Computed values

[r2SCAN with HSE06 band edges] silver tantalum oxide (AgTaO₃) (space group R3̄c), substitutional titanium impurity at the tantalum site (Ti_Ta), chemical potentials set by the host's decomposition products (remark: further charges may be stable): formation energy for E_F in the middle of the band gap = 0.11 eV
[r2SCAN+rVV10 with HSE06 band edges] potassium aluminum arsenide (K₃AlAs₂) (space group P1̄), aluminum monovacancy (V_Al), Wyckoff 2i, x = 0.43, y = 0.28, z = 0.08, growth conditions giving the defect its lowest formation energy (remark: further charges may be stable): formation energy for E_F in the middle of the band gap = 1.17 eV